Simulation summary

| Formula | Symmetry | Case | Functional | Intraband plasma frequency [eV] |
|---|---|---|---|---|
| kuramite Cu3SnS4 | - | - | r2SCAN, from the optical spectrum | 2.92 |
| Sr2Pd6B | Fm-3m | - | r2SCAN, from the optical spectrum | 3.99 |
| Th2Se4SCl | Pmm2, orthorhombic | - | r2SCAN+rVV10, from the optical spectrum | 4.17 |
| Ta2Si3Te | Cmcm, orthorhombic | - | r2SCAN+rVV10, from the optical spectrum | 3.32 |
| Li5Hg2Bi5 | P4mm, tetragonal | wavelength: 633, thickness: 10 | PBE, from the optical spectrum | 6.35 |
| CsScF3 | P63/mmc, hexagonal | - | r2SCAN+rVV10, from the optical spectrum | 2.70 |
| Y2Mg2In | I4/mmm | wavelength: 250, thickness: 10 | r2SCAN, from the optical spectrum | 3.37 |
| Pd8Pt11Zn5 | P4/mmm, tetragonal | - | r2SCAN, from the optical spectrum | 3.59 |